Simulation summary

Br-adsorbed Cu(111) (θ = 18.2 Br/nm², initially adsorbate-free surface), 0.66 nm² cell / r²SCAN+rVV10 (remark: a rebuilt layer, which a real surface needn't reach; from a provisional projection) / mean ICOHP for Br-Cu pairs where the added Br binds to 3 Cu: -1.24 eV / mean Br-Cu bond order (ICOBI) for added Br bonded to 3 Cu: 0.18